{"formula": "the gas-phase ion-pair formation e⁻ + SnMe2(iPr) → SnMe(iPr)⁺ + CH3⁻ + e⁻", "xc": "B2GP-PLYP-D3(BJ)//ωB97X-D3(BJ)", "remark": "not checked against measurements", "thermodynamic threshold (T = 0 K) [eV]": 8.97}
{"formula": "the reaction Mo((CH3)3CNH)(NH2)* → Mo((CH3)3CNH2)(NH)* on Mo/N-terminated β-Mo2N(001)", "xc": "rev-vdW-DF2", "remark": "this method missed its lab check; the program warned about an electronic state", "activation energy from the adsorbed reactant [eV]": 2.12}
{"formula": "clean anatase TiO2(101) with adsorbed CF3", "case": "non-dissociative adsorption, θ = 0.86 nm⁻²", "xc": "RPBE-D3//r2SCAN+rVV10", "remark": "not checked against measurements; a self-trapped state could be lower; the gap nearly closes, so it's sensitive to the cell and method", "adsorption energy E_ads (negative = exothermic) [eV]": -1.80}
{"formula": "adsorbate-free CoSi2(111) cut to expose an intact Si-Co-Si sandwich layer", "case": "surface Co atom (bonded to 7 Si, and to Si of the adsorbate; 0.5 Å below the adsorbate-free surface's top heavy atom) beside reacted SiH3(NMe2) (split into C2H8NSi (on Co and Si) and H (on Co and Si)), surface concentration Γ = 0.91 nm⁻²", "xc": "r2SCAN+rVV10", "remark": "other products may be lower", "smallest bond length d(Co–Si) [Å]": 2.23, "distance from Co to its farthest bonded Si neighbor [Å]": 2.43, "d(Co–Si_ads) [Å]": 2.25}
{"formula": "bare Mo(110)", "case": "MoCl5 adsorbed on a full inhibitor layer of pyridine (bound by pyridine → C5H4N* + ½ H2; 4.6 per nm²), 1.54 nm² cell", "xc": "r2SCAN+rVV10", "remark": "not checked against measurements; the adsorbed precursor is ionized, so this holds only at about one per cell", "adsorption energy for molecular (undissociated) adsorption, negative if favourable [eV]": -2.51}
{"formula": "Ru", "sg": "P63/mmc", "case": "randomly placed Al atoms on Ru sites, 6.2 per 100 lattice sites", "xc": "GGA-PBEsol", "density [g/cm3]": 12.0, "volume change relative to the perfect crystal with the same number of lattice sites (uncertainty at least 0.5 percentage points) [%]": 0.4}
{"formula": "PdF4", "sg": "Fdd2, orthorhombic", "xc": "rev-vdW-DF2", "remark": "on a k-mesh that can miss the band edges", "theoretical band-gap energy [eV]": 0.82}
{"formula": "SnCl4 adsorbed on α-cristobalite SiO2(101) with 4.9 single silanols per nm²", "case": "coverage 0.61 per nm², intact", "xc": "r2SCAN+rVV10", "surface distortion energy [eV]": 0.17, "adsorbate contribution to the deformation energy [eV]": 0.33, "interaction energy of the deformed adsorbate and surface [eV]": -1.15, "nonlocal vdW term of the adsorption energy [eV]": -0.30, "zero-point energy change upon adsorption (ΔZPE) [eV]": 0.02, "highest normal-mode wavenumber of the adsorbate in the harmonic approximation [cm-1]": 385}
{"formula": "β-Si3N4(0001) with mixed OH/NH termination (6.0 and 6.0 groups per nm², respectively)", "case": "reaction O-H* + HfCpCl3 → O-Hf(C5H5)Cl2* + HCl (HfCpCl3 = trichloro(cyclopentadienyl)hafnium), surface cell area 1.50 nm²", "xc": "optB88-vdW//r2SCAN+rVV10", "remark": "r2SCAN+rVV10 missed its lab check on barriers; the slab has a lower form", "E_TS − E(separated reactants) [eV]": -0.19}
{"formula": "gas-phase reaction SiMe3(nBu) → SiMe3 + nBu", "xc": "a collision-limit estimate on r2SCAN-D4//PBE0-D3(BJ)", "remark": "not checked against measurements", "upper bound on log10(k∞/s⁻¹) at 200 °C": -17.1, "upper bound on log10(k∞/s⁻¹) at 300 °C": -10.6, "upper bound on log10(k∞/s⁻¹) at 400 °C": -6.0}
{"formula": "c-Si", "case": "rhenium interstitial (Re_i), charge 0, spin 1/2, about D2 symmetry, nucleus: Si with 4 Si at 2.35 to 2.36 Å, 5.95 Å from the atom with the most spin, mean of 4 alike", "xc": "r2SCAN on HSE06 geometries", "remark": "sensitive to the k-mesh", "spin density integrated over the atom's Voronoi cell [electrons]": 0.011}
{"formula": "gas-phase dissociation Al(MeCp)Me⁺ → AlMe⁺ + MeCp", "xc": "ωB97M-V//ωB97X-D3(BJ)", "remark": "not checked against measurements", "dissociation energy at 0 K [eV]": 4.76}